Simulation summary

DFT (r2SCAN) predicts that Si26C27P in #216 has a 58.4 nm reflectivity calculated with time-dependent DFT of 44.8 %, a 30.4 nm reflectivity calculated with time-dependent DFT of 0.81 %, an absorption length at 58.4 nm (TDDFT) of 9.5 nm and an absorption length at 30.4 nm (TDDFT) of 48.9 nm.
DFT (LDA) gives MoReOs6 in #187 a 58.4 nm reflectivity calculated with time-dependent DFT of 44.4 %, a 30.4 nm reflectivity calculated with time-dependent DFT of 1.23 %, an absorption length at 58.4 nm (TDDFT) of 3.8 nm and an absorption length at 30.4 nm (TDDFT) of 15.9 nm.
DFT (r2SCAN) gives Re5RuB12 in #189 a 58.4 nm reflectivity calculated with time-dependent DFT of 46.7 %, a 30.4 nm reflectivity calculated with time-dependent DFT of 1.03 %, an absorption length at 58.4 nm (TDDFT) of 5.4 nm and an absorption length at 30.4 nm (TDDFT) of 37.8 nm.
DFT (r2SCAN) gives LiBe2BS4 in #82 a 58.4 nm reflectivity calculated with time-dependent DFT of 17.6 %, a 30.4 nm reflectivity calculated with time-dependent DFT of 0.34 %, an absorption length at 58.4 nm (TDDFT) of 13.0 nm and an absorption length at 30.4 nm (TDDFT) of 231.2 nm.
DFT (r2SCAN) gives V2S5 in #1 a 58.4 nm reflectivity calculated with time-dependent DFT of 18.4 %, a 30.4 nm reflectivity calculated with time-dependent DFT of 0.12 %, an absorption length at 58.4 nm (TDDFT) of 11.8 nm and an absorption length at 30.4 nm (TDDFT) of 102.4 nm.
DFT (r2SCAN) gives WRuOs in #40 a 58.4 nm reflectivity calculated with time-dependent DFT of 40.4 %, a 30.4 nm reflectivity calculated with time-dependent DFT of 0.72 %, an absorption length at 58.4 nm (TDDFT) of 4.1 nm and an absorption length at 30.4 nm (TDDFT) of 16.9 nm.
DFT (r2SCAN) gives InS9 in P-3 a 58.4 nm reflectivity calculated with time-dependent DFT of 5.9 %, a 30.4 nm reflectivity calculated with time-dependent DFT of 0.13 %, an absorption length at 58.4 nm (TDDFT) of 18.5 nm, an absorption length at 30.4 nm (TDDFT) of 144.3 nm and an attenuation length at λ = 30.4 nm normalized to its value at λ = 58.4 nm of 7.8.
DFT (r2SCAN) predicts that Re6RuPt in #187 has a 58.4 nm reflectivity calculated with time-dependent DFT of 42.8 %, a 30.4 nm reflectivity calculated with time-dependent DFT of 0.49 %, an absorption length at 58.4 nm (TDDFT) of 3.9 nm and an absorption length at 30.4 nm (TDDFT) of 27.7 nm.
DFT (r2SCAN) predicts that LiAlSiS4 in #7 has a 58.4 nm reflectivity calculated with time-dependent DFT of 8.8 %, a 30.4 nm reflectivity calculated with time-dependent DFT of 0.20 %, an absorption length at 58.4 nm (TDDFT) of 21.9 nm and an absorption length at 30.4 nm (TDDFT) of 391.6 nm.
DFT (r2SCAN) predicts that MoRe5B2 in #38 has a 58.4 nm reflectivity calculated with time-dependent DFT of 43.0 %, a 30.4 nm reflectivity calculated with time-dependent DFT of 0.51 %, an absorption length at 58.4 nm (TDDFT) of 4.4 nm and an absorption length at 30.4 nm (TDDFT) of 22.1 nm.
DFT (r2SCAN) predicts that Re6IrB3 in #186 has a 58.4 nm reflectivity calculated with time-dependent DFT of 39.5 %, a 30.4 nm reflectivity calculated with time-dependent DFT of 0.68 %, an absorption length at 58.4 nm (TDDFT) of 4.3 nm and an absorption length at 30.4 nm (TDDFT) of 30.4 nm.
DFT (r2SCAN) gives LiSi3B6 in Cmce a 58.4 nm reflectivity calculated with time-dependent DFT of 12.9 %, a 30.4 nm reflectivity calculated with time-dependent DFT of 0.43 %, an absorption length at 58.4 nm (TDDFT) of 18.4 nm and an absorption length at 30.4 nm (TDDFT) of 116.8 nm.
DFT (r2SCAN) predicts that Co11Si28 in #166 has a 58.4 nm reflectivity calculated with time-dependent DFT of 17.3 %, a 30.4 nm reflectivity calculated with time-dependent DFT of 0.38 %, an absorption length at 58.4 nm (TDDFT) of 17.9 nm and an absorption length at 30.4 nm (TDDFT) of 56.7 nm.
DFT (r2SCAN) gives Re8BC in P-6m2 a 58.4 nm reflectivity calculated with time-dependent DFT of 47.8 %, a 30.4 nm reflectivity calculated with time-dependent DFT of 0.39 %, an absorption length at 58.4 nm (TDDFT) of 4.2 nm and an absorption length at 30.4 nm (TDDFT) of 38.9 nm.
DFT (r2SCAN) gives WRuP in #62 a 58.4 nm reflectivity calculated with time-dependent DFT of 43.0 %, a 30.4 nm reflectivity calculated with time-dependent DFT of 0.46 %, an absorption length at 58.4 nm (TDDFT) of 5.6 nm and an absorption length at 30.4 nm (TDDFT) of 19.1 nm.
DFT (r2SCAN) predicts that MoRuIrB6 in Ama2 has a 58.4 nm reflectivity calculated with time-dependent DFT of 40.3 %, a 30.4 nm reflectivity calculated with time-dependent DFT of 1.56 %, an absorption length at 58.4 nm (TDDFT) of 5.7 nm and an absorption length at 30.4 nm (TDDFT) of 16.3 nm.